First-principles data

MgPb2S2Se in I4/mmm by DFT (r2SCAN) → ΔH$_f$ -0.92 eV atom⁻¹